Computed values

HSE06 gives ordered PbSi$_{1.5}$Ge$_{0.5}$C$_{2}$ in I-4m2, #119 (remark: without LO-TO splitting) a top zone-centre optical mode of 699 cm⁻¹.
r2SCAN predicts that Cs$_{2}$PbF$_{2}$Cl$_{2}$ in I4/mmm, #139 has an E$_{form}$ of -2.38 eV/atom.
r²SCAN+rVV10 gives InAl$_{2}$S$_{3}$ in C2/m, #12 an E$_{form}$ of -0.92 eV/atom.
optB86b-vdW gives Ca$_{3}$Ag$_{2}$Ga in P4/mmm, #123 an average volume per atom of 24.3 Å^3/atom.
PET-OMat-S (machine-learned potential) gives Ca$_{4}$AuZn in P4/mmm, #123 an average volume per atom of 30.1 Å^3/atom.
r²SCAN+SOC predicts that HfTiP in P4/nmm, #129 has an average volume per atom of 16.0 Å^3/atom.
PBEsol gives K$_{2}$RuClBr$_{5}$ in I4mm, #107 an average volume per atom of 28.5 Å^3/atom.
PBEsol gives Hf$_{2}$Ta$_{2}$CN$_{3}$ in Cmmm, #65 (on the lattice of Hf2Zr2CN3) a near-Fermi-level density of states (DOS, window half-width ≈ 0.2 eV) of 0.334 states/eV per atom.